First-principles data

cubic ZrWV<sub>4</sub> in F-43m was studied in PBEsol, where its compression modulus equals 198 GPa.
TiSi3C4 in P3m1 (+1.6% uniaxial strain along [0001]) was studied in r2SCAN, where its lattice parameter a equals 3.120 Å, its c equals 10.57 Å, its density equals 3.359 g/cm³, its average nearest-neighbour interatomic distance equals 1.914 Å, its shortest C nearest-neighbour distance equals 1.899 Å and its maximum first-shell bond length around carbon equals 2.107 Å.
Within r2SCAN, trigonal Sr<sub>3</sub>Hf<sub>2</sub>PbO<sub>9</sub> in P-3m1 (lattice parameters set to Ba<sub>3</sub>Hf<sub>2</sub>PbO<sub>9</sub> values) is found to have an average nearest-neighbour interatomic distance of 2.261 Å and a ⟨d<sub>NN</sub>⟩ (Sr site, 12-fold coordination) of 2.978 Å.
Within PBEsol, rhombohedral Na<sub>3</sub>InI<sub>6</sub> in R-3 is found to have a V/N of 37.2 Å³ per atom.